First-principles data

Crystal, Theory, Remark, Result
Pd3Sn(100) (Pm-3m) on a nickel germanide (001) (Pnma) substrate, r²SCAN+rVV10, -, work of separation 3.28 J/m²; shortest distance across 2.35 Å; contact potential 0.42 eV
yttrium fluoride (010) (Pnma) on a cesium peroxide (011) (Immm) substrate, r²SCAN+rVV10, -, work of separation 0.18 J/m²; shortest distance across 3.23 Å; interface dipole 0.27 eV
cobalt monosilicide (111) (P2_13) on a CaO2H2(0001) (P-3m1) substrate, r²SCAN+rVV10, this method failed a lab check: work of separation, work of separation 0.60 J/m²
AlInP2(100) (P-4m2) [zincblende (110)] on a boron nitride (110) (F-43m) substrate, r²SCAN+rVV10, -, work of separation 0.59 J/m²; shortest distance across 1.87 Å; interface dipole -0.10 eV
niobium nitride (10-10) (P-6m2) on a RbErO2(0001) (R-3m) substrate, r²SCAN+rVV10, this method failed a lab check: work of separation, work of separation 0.62 J/m²
ScAlN2(100) (Pmc2_1) [wurtzite (11-20)] on a SrMg2Sb2(10-11) (P-3m1) substrate, r²SCAN+rVV10, -, work of separation 1.03 J/m²; shortest distance across 2.06 Å; interface dipole -0.72 eV
samarium(0001) (P6_3/mmc) on an Ir3Si4(100) (Pnma) substrate, r²SCAN+rVV10, -, work of separation 3.65 J/m²; shortest distance across 2.79 Å; contact potential -1.29 eV
"AlGaAs2(112) (P-4m2) [zincblende (110)] on a silicon(110) (Fd-3m) substrate, lattice match 3", r²SCAN+rVV10, -, work of separation 2.58 J/m²; shortest distance across 2.37 Å; interface dipole -0.35 eV
Ti5Si4(100) (P4_12_12) on a lutetium orthovanadate (100) (I4_1/amd) substrate, r²SCAN+rVV10, this method failed a lab check: work of separation, work of separation 1.70 J/m²
strontium pyroniobate (010) (Cmc2_1) on a tin monoxide (001) (P4/nmm) substrate, r²SCAN+rVV10, -, work of separation 0.35 J/m²; shortest distance across 3.51 Å; interface dipole 0.05 eV
Pbcn Mo2C(010) on Pm-3m TbMg(111), r²SCAN+rVV10, -, work of separation 4.00 J/m²; shortest distance across 2.20 Å; contact potential 1.44 eV
boron nitride (110) (F-43m) on an yttrium oxyfluoride (0001) (R-3m) substrate, r²SCAN+rVV10, -, work of separation 0.45 J/m²; shortest distance across 1.46 Å; interface dipole 1.63 eV
I4/m Nb5Te4(100) on P21/c As2Se3(010), r²SCAN+rVV10, this method failed a lab check: work of separation, work of separation 0.16 J/m²
zinc tungstate (010)–silver(111) interface, r²SCAN+rVV10, this method failed a lab check: a work of adhesion's change between two substrates, work of separation 0.65 J/m²; work of adhesion (at most twice the metal's surface energy) 0.65 J/m²; contact angle 118 degrees
Pnnm RuSb2(110) on P-3m1 CaI2(0001), r²SCAN+rVV10, -, work of separation 0.20 J/m²; shortest distance across 3.77 Å; interface dipole 0.25 eV
nickel(100) (Fm-3m) on a PtAl(100) (P2_13) substrate, r²SCAN+rVV10, -, work of separation 3.84 J/m²; shortest distance across 2.34 Å; contact potential 0.52 eV
Pt3Ge2(100) (Pnma) on a barium hexafluorogermanate (10-10) (R-3m) substrate, r²SCAN+rVV10, this method failed a lab check: work of separation, work of separation 0.40 J/m²
tungsten mononitride (0001) (P-6m2) on a barium hexafluorostannate (11-20) (R-3) substrate, r²SCAN+rVV10, this method failed a lab check: work of separation, work of separation 0.68 J/m²
tungsten disilicide (001) (I4/mmm) on a Pt2Ge(10-10) (P-62m) substrate, r²SCAN+rVV10, -, work of separation 3.65 J/m²; shortest distance across 2.24 Å; contact potential -0.53 eV
dihafnium silicide (101) (I4/mcm) on a zinc silicon nitride (010) (Pna2_1) substrate, r²SCAN+rVV10, this method failed a lab check: work of separation, work of separation 2.80 J/m²
ruthenium dioxide (100)–Cu3Au(111) interface, r²SCAN+rVV10, -, work of separation 1.72 J/m²; work of adhesion (at most twice the metal's surface energy) 1.72 J/m²; contact angle 87 degrees; spacing 1.51 Å
baddeleyite-type hafnium oxide (111)–rhodium(111) interface, r²SCAN+rVV10, this method failed a lab check: a work of adhesion's change between two substrates, work of separation 1.45 J/m²; work of adhesion (at most twice the metal's surface energy) 1.45 J/m²; contact angle 117 degrees
yttrium nitride (100) (Fm-3m) on a calcium hydride iodide (001) (P4/nmm) substrate, r²SCAN+rVV10, -, work of separation 0.30 J/m²; shortest distance across 3.62 Å; interface dipole 0.17 eV
Ti3B4(001) (Immm) on a dicalcium germanide (100) (Pnma) substrate, r²SCAN+rVV10, this method failed a lab check: work of separation, work of separation 1.57 J/m²
Mo(110) on IrSi(011) (MnP structure), r²SCAN+rVV10, this method failed its lab check, work of separation 4.29 J/m²; work of adhesion (at most twice the metal's surface energy) 4.29 J/m²; contact angle 74 degrees
lanthanum aluminate (110) (Pm-3m) on a cesium zirconium chloride (110) (Fm-3m) substrate, r²SCAN+rVV10, -, work of separation 0.44 J/m²; shortest distance across 2.76 Å; interface dipole 0.71 eV
LaOS(201) (Cmce) on a tellurium(10-10) (P3_121) substrate, r²SCAN+rVV10, -, work of separation 0.37 J/m²; shortest distance across 2.59 Å; interface dipole -0.38 eV
Sb(0001) on ReB2(10−10) (rhenium diboride structure), r²SCAN+rVV10, -, work of separation 1.68 J/m²; work of adhesion (at most twice the metal's surface energy) 0.60 J/m²; contact angle 0 degrees; spacing 2.19 Å
ruthenium dioxide (100)–nickel(001) interface, r²SCAN+rVV10, -, work of separation 2.97 J/m²; work of adhesion (at most twice the metal's surface energy) 2.97 J/m²; contact angle 89 degrees; spacing 1.42 Å
Pnma CoB(110) on Pm-3n V3Sb(110), r²SCAN+rVV10, -, work of separation 6.19 J/m²; shortest distance across 2.08 Å; contact potential 1.43 eV
tellurium(10-10) (P3_121) on a lanthanum hafnate (110) (Fd-3m) substrate, r²SCAN+rVV10, -, work of separation 0.30 J/m²; shortest distance across 2.80 Å; interface dipole 0.12 eV
"silver gallium sulfide (110) (I-42d) on a silver aluminum sulfide (110) (I-42d) substrate, lattice match 3", r²SCAN+rVV10, -, work of separation 0.69 J/m²; shortest distance across 2.27 Å; interface dipole -0.07 eV